Calculated properties

compound & space group & case & theory & remark & result & observed \\
\hline
Nb2AlC MAX phase & P63/mmc & neutral Al vacancy, 32-atom cell, from the pure elements & PBE & doubtful & E_f 3.21 eV & - \\
(010) Zn2BeS2Te surface & Imm2 & 7.8 Å film & LAK & - & calculated lowest direct bandgap 2.149 eV & - \\
ZnMg3O4 & Pm-3m & - & PBEsol & - & frequency of the highest optical mode at Γ in the computed cell 516.6 1/cm; alloy formation enthalpy from the Fm-3m parent compounds ZnO and MgO -6.066 meV/atom & - \\
(11-20) CaSr2F6 surface & P-3m1 & 5.9 Å film & LDA & - & calculated lowest direct bandgap 5.481 eV & - \\
(100) SnNi3 surface & Pmmn & 8.6 Å film & PBE & - & mean distance to the closest neighbouring atom 2.557 Å; film thickness measured between the outermost atomic centers 6.748 Å; shortest nearest-neighbor distance 2.524 Å & - \\
1T-PtSSe & - & - & optB88-vdW & doubtful & DOS near E_F (about ±0.4 eV) 0.186 states/eV per atom & - \\
rhombohedral Al4C3 & - & neutral missing carbon atom (6-fold site), 49-atom cell & WC & doubtful & total magnetic moment per cell 2 Bohr magnetons & - \\
Sn3Si4 & Cm & neutral O interstitial, 42-atom cell & revPBE & - & DOS near E_F (about ±0.4 eV) 0.132 states/eV per atom & - \\
GaInP2 & P3m1 & - & PET-MAD-S 1.6+D3(BJ) (machine-learned potential) & - & volume per atom 22.6 Å³ per atom & - \\
(100) Co2FeWP2 surface & Pmn2_1 & 5.4 Å film & PBEsol & - & mean distance to the closest neighbouring atom 2.218 Å; film thickness measured between the outermost atomic centers 4.115 Å; shortest nearest-neighbor distance 2.127 Å & - \\
Sc2Ti2O7 & C2/m & - & PBEsol & - & volume per atom 13.0 Å³ per atom & - \\
GaScN2 & Cm & neutral antisite scandium on the gallium sublattice, under +1% of biaxial strain in the (11-20) plane, 32-atom cell & PBE & - & mean radial shift ⟨Δr⟩ of the defect's first neighbours (negative if inward) 0.093 Å; greatest distance moved by any host atom 0.124 Å & - \\
(110) Pt2Mo-type Ni2V surface & - & 10.2 Å film & PBEsol & - & WF 4.99 eV & - \\
Bi2SbTe3 & P3m1 & neutral Sb vacancy (6-fold site), 36-atom cell, from the pure elements & PBE+D3 & doubtful: it includes the strain energy of another functional's geometry & E_f 1.57 eV & - \\
(11-20) SnCdPAs surface & R3m & 4.2 Å film & PBEsol & - & IP 5.41 eV & - \\
GaAlSb2 & R3m & (11-20) surface, 13.0 Å film & HSE06@PBE & - & calculated band gap 1.09 eV & - \\
SnPbTe2 & Pmma & - & rSCAN & - & DOS near E_F (about ±0.4 eV) 0.102 states/eV per atom & - \\
(110) zincblende InSb surface & F-43m & 14.1 Å film & HSEsol & - & IP 4.97 eV & ionisation energy = 4.77 eV (single crystal, (110) face, 300 K, p-type, 5e14 cm-3, photoelectric emission) \\
Hf3P2 & Pnma & niobium replacing hafnium (site 1 of 3), 1 in 24 & PBEsol & - & DOS near E_F (about ±0.4 eV) 0.459 states/eV per atom & - \\
In2PBr & Pmn21 & sheet, 1 layer & LDA & - & EA 5.56 eV & - \\
Sb2TeSe & P3m1 & - & r2SCAN+D3(BJ) & doubtful & calculated E_gap (HOMO-LUMO) 0.246 eV & - \\
(110) AlCo2Fe3 surface & P4/mmm & 7.9 Å film & PBEsol & - & mean distance to the closest neighbouring atom 2.378 Å; film thickness measured between the outermost atomic centers 6.255 Å; shortest nearest-neighbor distance 2.330 Å & - \\
In4CuAg & I422 & platinum replacing silver, 1 in 4 & r2SCAN & doubtful: it includes the strain energy of another functional's geometry & substitution energy E_sub -1.54 eV & - \\
CoNiCu & P3m1 & (11-20) surface, 4.9 Å film & PBE & - & DOS near E_F (about ±0.2 eV) 1.112 states/eV per atom; spin polarization near the Fermi level -70.99 %; largest local spin magnetic moment μ_spin 1.910 Bohr magnetons & - \\
pyrite-type PdAs2 & - & - & PBEsol & - & DOS near E_F (about ±0.4 eV) 0.252 states/eV per atom & - \\
Sc2AlN3 & C2/m & - & PET-MAD-S 1.6 (machine-learned potential) & - & G_VRH 171.1 GPa; polycrystalline Young's modulus (Hill) 402.8 GPa; frequency of the highest optical mode at Γ in the computed cell 679.3 1/cm & - \\
MoNb2N3 & Cmcm & neutral interstitial carbon, 36-atom cell & r2SCAN+SOC & - & DOS near E_F (about ±0.4 eV) 0.289 states/eV per atom & - \\
ScAlN2 & R-3m & (11-20) surface, 7.6 Å film & PBE & - & γ_surf 2.65 J m⁻² & - \\
TiAu3 & I4/mmm & (100) surface, 4.3 Å film & PBE & - & mean distance to the closest neighbouring atom 2.737 Å; film thickness measured between the outermost atomic centers 2.875 Å; shortest nearest-neighbor distance 2.730 Å & - \\
Zn3MgO4 & I-42m & under +2.4% of biaxial strain in the (001) plane & PBEsol & - & length of lattice vector a 4.663 Å; c-axis length 8.783 Å & - \\
(001) GeSnO4 surface & P2_1/c & 7.7 Å film & revPBE & - & EA 5.76 eV & - \\
(001) Fe surface & Fm-3m & 15.3 Å film & PET-MAD-S 1.6 (machine-learned potential) & - & γ_surf 3.62 J m⁻² & Fe (phase not stated): mean surface energy = 2 J/m² (solid, at elevated temperature) \\